BiSbS3 (space group Pnma) by r2SCAN+rVV10 => average phonon frequency of the Bi atoms 75 cm^-1, average phonon frequency of the Sb atoms 101 cm^-1, average phonon frequency of the S atoms 212 cm^-1
Na2NiV2O4F6·2H2O (space group P2_1/c) by r2SCAN+U => average phonon frequency of the Na atoms 191 cm^-1, average phonon frequency of the Ni atoms 212 cm^-1, average phonon frequency of the V atoms 394 cm^-1, average phonon frequency of the O atoms 444 cm^-1, average phonon frequency of the H atoms 1695 cm^-1, average phonon frequency of the F atoms 303 cm^-1
CuAsO4 (space group C2/m) by r2SCAN+rVV10 => average phonon frequency of the Cu atoms 283 cm^-1, average phonon frequency of the As atoms 291 cm^-1, average phonon frequency of the O atoms 511 cm^-1
Sb2OSe2 (space group C2/m) by r2SCAN+rVV10 => average phonon frequency of the Sb atoms 119 cm^-1, average phonon frequency of the O atoms 403 cm^-1, average phonon frequency of the Se atoms 129 cm^-1
antiperovskite Sc3InN (space group Pm-3m) by DFT (r2SCAN) => average phonon frequency of the Sc atoms 224 cm^-1, average phonon frequency of the In atoms 122 cm^-1, average phonon frequency of the N atoms 448 cm^-1
YbCdSn (space group P-62m) by DFT (r2SCAN) => average phonon frequency 91 cm^-1, first-moment Debye temperature 174 K, widest gap in the phonon density of states 0 cm^-1, zero-point energy 16.9 meV per atom, specific heat at constant volume at 298 K 0.182 J/(g K)
CsBaVS4 (space group Pnma) by r2SCAN+rVV10 => average phonon frequency of the Cs atoms 57 cm^-1, average phonon frequency of the Ba atoms 81 cm^-1, average phonon frequency of the V atoms 322 cm^-1, average phonon frequency of the S atoms 216 cm^-1
NiPS3 (space group R-3) by r2SCAN+rVV10 => average phonon frequency of the Ni atoms 156 cm^-1, average phonon frequency of the P atoms 413 cm^-1, average phonon frequency of the S atoms 261 cm^-1
AgCoInF6 (space group P-31c) by r2SCAN+U => average phonon frequency of the Ag atoms 83 cm^-1, average phonon frequency of the Co atoms 212 cm^-1, average phonon frequency of the In atoms 174 cm^-1, average phonon frequency of the F atoms 280 cm^-1
Ca2TiSnSi2O10 (space group P-1) by DFT (r2SCAN) => average phonon frequency of the Ca atoms 197 cm^-1, average phonon frequency of the Ti atoms 319 cm^-1, average phonon frequency of the Sn atoms 218 cm^-1, average phonon frequency of the Si atoms 581 cm^-1, average phonon frequency of the O atoms 481 cm^-1
BaRh2O6 (space group P-31m) by DFT (r2SCAN) => average phonon frequency 346 cm^-1, first-moment Debye temperature 663 K, widest gap in the phonon density of states 0 cm^-1, zero-point energy 64.3 meV per atom, specific heat at constant volume at 298 K 0.393 J/(g K)
Y2Si2O7 (space group P21/m) by DFT (r2SCAN) => average phonon frequency of the Y atoms 185 cm^-1, average phonon frequency of the Si atoms 595 cm^-1, average phonon frequency of the O atoms 488 cm^-1